Simulation summary

- Ta2W4Mo (space group R-3m), -0.8% uniaxial strain along [0001]: PBEsol+DMFT long-time d-shell moment in the paramagnet (maximum over sites) 0.000 Bohr magnetons, max. d-shell μ_inst 1.707 Bohr magnetons, ratio of the quasiparticle effective mass to the band mass 1.011
- trigonal Bi2TiSc3P2 (space group P3m1): r2SCAN density 6.396 g cm⁻³, mean nearest-neighbour (NN) spacing 2.684 Å, unit-cell edge length a 3.812 Å, cell parameter along the c axis 13.67 Å, average distance from the Sc site to its 3 nearest neighbors 2.622 Å
- tetragonal PdGeSi (space group I4mm): LAK volume 16.4 Å³ per atom
- monoclinic MgH4O2I2 (space group C2/m): PBEsol calculated band gap 3.80 eV